r2SCAN+rVV10 gives GaGeSb in P-3m1 a bulk modulus of 58 GPa.

DFT-r2SCAN predicts that lithium hexafluorogermanate in P321 has a bulk modulus of 50 GPa.

r2SCAN+rVV10 predicts that PbGeS2 in P21/c has a bulk modulus of 36 GPa.

DFT-r2SCAN gives CaPdCu in Imma a bulk modulus of 90 GPa.

DFT-r2SCAN predicts that Sc2TiIr5B2 in P4/mbm has a bulk modulus of 252 GPa.

DFT-r2SCAN predicts that Rb2AgAsS4 in P-1 has a bulk modulus of 18 GPa.

DFT-r2SCAN gives PtAs in P-3m1 a bulk modulus of 132 GPa.

DFT-r2SCAN gives MgInGaTe4 in I-4 a bulk modulus of 27 GPa.

DFT-r2SCAN gives Ni5Ge2 in P63cm a bulk modulus of 197 GPa.

DFT-r2SCAN predicts that MgAs2 in I4122 has a bulk modulus of 43 GPa.

DFT-r2SCAN gives Tb6Ni2Ga in Immm a bulk modulus of 60 GPa.

DFT-r2SCAN gives Nb3Ir5 in Amm2 a bulk modulus of 293 GPa.

DFT-r2SCAN gives MgZn2Se3 in Cc a bulk modulus of 59 GPa.

r2SCAN+rVV10 gives Tl4Sb in P4/mcc a bulk modulus of 28 GPa.

DFT-PBEsol gives ZnAu2O4 in I41/amd a bulk modulus of 80 GPa.

r2SCAN+rVV10 predicts that Ga2BiAs in P-4m2 has a bulk modulus of 57 GPa.

DFT-r2SCAN gives K3AuSn4 in Pmmn a bulk modulus of 17 GPa.

DFT-r2SCAN predicts that BaCuZn2 in Cmcm has a bulk modulus of 46 GPa.

r2SCAN+rVV10 predicts that GdFeO3-type NaPaO3 has a bulk modulus of 92 GPa.

DFT-r2SCAN predicts that GaAl3N4 in Cm has a bulk modulus of 208 GPa.

r2SCAN+U gives PbVO(P2O7) in P212121 a bulk modulus of 76 GPa.

DFT-r2SCAN predicts that MgZnS2 in I-42d has a bulk modulus of 68 GPa.

DFT-r2SCAN gives Ba2MnO4 in I4/mmm a bulk modulus of 109 GPa.

r2SCAN+U gives La3SmFe4O12 in Pm a bulk modulus of 179 GPa.